DFT results

At the PBEsol on r²SCAN+rVV10 geometries level, an isolated slab of 5 cation layers cleaved from bulk brookite TiO2 parallel to (001) (indices defined for lattice constants 9.2, 5.4, 5.1 Å, nothing adsorbed) (remark: not checked against measurements; these methods wrongly put other TiO2 phases below rutile) shows an energy difference ΔE relative to the bulk tetragonal rutile (P42/mnm) phase of 280.2 meV per cation and an energy of the parent bulk crystal relative to bulk rutile (P42/mnm) of -41.9 meV per cation.